DFT results

product complex of the gas-phase ligand exchange CoCl2 + Al(N(CH3)2)3 → Co(N(CH3)2)Cl + Al(N(CH3)2)2Cl, quartet electronic state
functional: PBE0-D3(BJ)//ωB97X-D3(BJ)
remark: not checked against measurements
enthalpy at 298 K relative to the separated reactants: -235.6 kJ/mol

non-crystalline CaMgSi<sub>2</sub>O<sub>6</sub>, reaction Ca-O + HF → Ca-F + H-O of one molecule with one Ca-O bond, at one 2.36 Å bond picked as typical, with the attacked Ca bonded to 6 O, and the leaving O to 1 Si, 1 Mg and 1 Ca at angles of 104° and 129° to the bond, at the transition state
functional: r2SCAN+rVV10
remark: a learned potential made the glass; other bonds change too; the attacked bond doesn't fully break
Bader charge of the attacked Ca: 1.63 e
Bader charge of the leaving O: -1.54 e
Bader charge of the molecule's F: -0.86 e
Bader charge of the transferred H: 0.69 e

the reaction AlH3(N(CH3)3)* → AlH2(N(CH3)3)* + H* on Ir(111) precovered with 1.9 hfac per nm², 1.61 nm² cell, hfac: hexafluoroacetylacetonate
functional: RPBE//rev-vdW-DF2
remark: it may split as it lands
activation barrier from the adsorbed reactant: 0.15 eV

H2 adsorbed on Al/Ir-terminated IrAl(110) precovered with 7.8 Cl per nm², 1.02 nm² cell
functional: r2SCAN+rVV10//rev-vdW-DF2
remark: the same calculation in rev-vdW-DF2 missed its lab check on clean surfaces; it may split as it lands
change in adsorption energy from the clean surface (positive if weaker): 0.01 eV

unsupported 6-cation-layer Hf<sub>0.5</sub>Zr<sub>0.5</sub>O<sub>2</sub> (100) slab cleaved from the antipolar Pbca phase, indices based on a 10.0 × 5.2 × 5.1 Å unit cell, alternating Hf/Zr layers, 1 substitution(s) of 2 Cl for one O per 27 Å² on each side
functional: r2SCAN on r2SCAN+rVV10 geometries
remark: not checked against measurements; the bare film is only metastable
energy change from the bare film (per O replaced by 2 Cl, taking up HCl and giving off H2O, negative if favorable): -1.427 eV

bare (110)-oriented molybdenum surface, C atom (bonded to 3 H and Al) of intact adsorbed AlMeCl2, at a coverage of 0.89/nm²
functional: r2SCAN ΔSCF on r2SCAN+rVV10 geometries
remark: its lab check passed, but had no case like this; at best metastable, as a reacted form is lower; a charge-transfer final state, so the main line may lie higher
core-level C 1s binding energy (from the Fermi level, calibrated to one measured line): 283.34 eV

Ge–Ge bond scission by NH<sub>2</sub>O⁻ in water for the germanium model cluster GeH(GeH<sub>3</sub>)(OH)–GeH<sub>3</sub>, 1 M etchant, 3 more waters treated explicitly, associative channel
functional: ωB97M-V/SMD//B3LYP-D4
remark: this method missed its lab check; the change with temperature is unreliable; ωB97M-V's barriers for Ge and SiGe are far above those from measured etch rates
Gibbs energy barrier at 80 °C (largest rise from the reactants or any minimum reached first): 82.2 kJ/mol
log10 of the Eyring rate per bond in s⁻¹ (80 °C, 1 mol/L of etchant): 0.7

Mn on the Al site at the CSL interface between Al-terminated θ-CuAl<sub>2</sub>(001) and O-terminated α-quartz SiO<sub>2</sub>(0001), A = 1.08 nm² per solute, coincidence lattice of 3:5 surface meshes, azimuthal rotation 15°, SiO<sub>2</sub> strained by 3.5% and -0.4%
functional: DFT-r2SCAN
remark: not checked against measurements; an idealized interface, with no sites tried inside the SiO2; the partner has distorted; the conductor would break within itself first; the fracture surfaces are metastable; the bare oxygen-rich face may have a lower form
free-surface segregation energy from a substitutional site in bulk CuAl2 (negative if bound) (solute on the CuAl2 fracture surface): -0.11 eV

a-GaZnO (Ga:Zn = 2:1), O atom (bonded to 2 Ga and 1 Zn; 3.22 Å from the defect) at interstitial H (charge -1; as a hydroxyl; nearest metals Ga at 2.5 Å, Zn at 2.5 Å, Ga at 2.5 Å, Ga at 2.7 Å and Ga at 2.8 Å)
functional: DFT-r2SCAN
remark: not checked against measurements; a learned potential made the glass; metals trap two of the electrons; without the cell's charged background, about 0.2 eV higher per unit of positive charge; with the core hole its sign may differ
initial-state O 1s binding-energy shift (relative to its element's mean in the defect-free film): 0.17 eV
initial-state O 1s binding-energy shift (relative to the same atom without the defect): -0.12 eV

shorted FeCAP made of (111)-oriented Pca21 Hf<sub>0.5</sub>Zr<sub>0.5</sub>O<sub>2</sub> and Ru(0001) electrodes, 6 cation planes thick, ordered alloy, hcp Ru strained to fit the film, single domain, polarization counted from cubic fluorite, with Ga in place of all the outermost cations and 1/2 O removed for each outermost cation at its top interface, polarized away from the top interface, at the interface that the polarization points away from
functional: r2SCAN+rVV10
remark: not checked against measurements; the film reconstructed here
distance from the film's outermost cations to the electrode's first plane: 2.74 Å
buckling of the electrode's first plane: 0.12 Å
Bader charge of the nearer half of the electrode: 3.27 e/nm²
mean Bader charge of the film's outermost O: -1.04 e
greatest height of the film's O beyond its outermost cations: 1.70 Å

elementary step Ni(CH<sub>2</sub>CHCH<sub>2</sub>)<sub>2</sub>* → Ni(CH<sub>2</sub>CHCH<sub>2</sub>)(CH<sub>2</sub>CHCH)* + H* on NiSi<sub>2</sub>(111) (Si termination) with CH<sub>3</sub> pre-adsorbed at 5.2 per nm², surface cell area 1.15 nm²
functional: harmonic transition-state theory on r2SCAN+rVV10//rev-vdW-DF2
remark: the same calculation in rev-vdW-DF2 missed its lab check on clean surfaces' barriers; may be too fast, as any rise to the separated fragments isn't counted
log10 of the forward rate constant in s⁻¹ (200 °C): 0.8
log10 of the forward rate constant in s⁻¹ (300 °C): 2.9
log10 of the forward rate constant in s⁻¹ (400 °C): 4.3
log10 of the reaction probability per collision from the gas (300 °C, if the layer doesn't block it): -0.4

Ti at the Ir(111)/N-terminated wurtzite AlN(000-1) coincidence interface, lowest-energy interstitial position, area per solute 0.77 nm², commensurate at 4:3 surface cells, twist angle of 30°, in-plane strains of 1% and 1% in AlN
functional: DFT-r2SCAN
remark: not checked against measurements; an idealized interface, with no sites tried inside the AlN
segregation energy from a substitutional site in bulk Ir (negative if bound): -0.40 eV